Simulation summary

According to PBEsol+DMFT, ScMnRuSi2 [I-4m2] has a largest persistent d-electron local moment in the paramagnet of 2.591 Bohr magnetons and a max. d-shell μ_inst of 2.966 Bohr magnetons.

According to BEEF-vdW, the (10-10) surface of Zr3Rh2NiGa3 [P-62m] (6.2 Å film) has an electronic DOS in a window of about ±0.2 eV centered on the Fermi energy of 0.945 states/eV per atom.

At the MACE-MPA-0 (machine-learned potential) level, GaZn2Ca3 [P-3m1, No. 164] shows a lowest optical phonon frequency at Γ (imaginary shown as negative) of 56.91 cm^-1.

According to OFR2, a palladium-on-nickel substitution (Pd(Ni)) in GaNiIrMg [F-43m, No. 216] (1 out of 8) (remark: doubtful: it includes the strain energy of another functional's geometry) has a substitution energy E_sub of -0.63 eV.

At the GGA-PBEsol level, ordered BaCaCdAs0.5P0.5Bi [Cm, No. 8] shows a volume per atom of 30.1 A^3/atom.

At the PBEsol+DMFT level, Nb substituting for Mo in Ba2MoCrO6 [Fm-3m] (1 in 4) shows a largest persistent d-electron local moment in the paramagnet of 2.819 Bohr magnetons and a max. d-shell μ_inst of 2.990 Bohr magnetons.

According to r2SCAN+SOC, a neutral missing hafnium atom (v(Hf)) (site 1 of 2) in Hf6C5O [C2/m, No. 12] (36-atom host supercell, chemical potentials taken from the elemental phases) (remark: doubtful: it includes the strain energy of another functional's geometry) has an E_f of 6.54 eV.

According to r2SCAN+rVV10, Be substituting for Sn in 4H-SnS2 [P63mc] (1 in 8) has a substitution energy E_sub of 0.59 eV.

According to HSE06 hybrid DFT, Se substituting for P (next to 1 Al and 3 In) in InAl3P2As2 [P3m1] (1 in 18) (remark: doubtful) has a total spin moment per cell of 1 Bohr magnetons.

At the HSE06 hybrid DFT level, Pt substituting for Ni in Ni2AgSn4 [R-3m] (1 in 8) shows a substitution energy E_sub of -0.85 eV.

According to r2SCAN meta-GGA, the (10-11) surface plane of LaC8 [P6/mmm, No. 191] (12.7 Å thick film) has a computed E_gap of 0.00 eV.

At the vdW-DF-C09 level, a neutral calcium antisite on the platinum site (Ca(Pt)) in CuPt3Ca2 [R-3m, No. 166] (24-atom host supercell, chemical potentials taken from the elemental phases) (remark: doubtful: it includes the strain energy of another functional's geometry) shows an E_f of 1.99 eV.

At the GGA-PBEsol level, the (100) surface plane of Sn2Ag8Mg [C2/m, No. 12] (14.6 Å thick film) shows a work function φ of 4.33 eV.

According to r2SCAN meta-GGA, a tellurium-on-sulfur substitution (Te(S)) (next to 3 Cd and 3 Pb) in CdPb2S3 [P-3m1, No. 164] (1 out of 27) has a substitution energy E_sub of 0.77 eV.

According to HSE06 hybrid DFT, a lanthanum-on-strontium substitution (La(Sr)) in Pd2PtSrAs [C2/m, No. 12] (1 out of 6) (remark: doubtful: it includes the strain energy of another functional's geometry) has a substitution energy E_sub of -1.22 eV.

According to MACE-MPA-0 (machine-learned potential), a neutral Cd vacancy (next to 1 Se and 3 Te) in Cd4Hg2Se3Te3 [Pm] (24-atom cell, from the pure elements) has an E_f of 1.59 eV.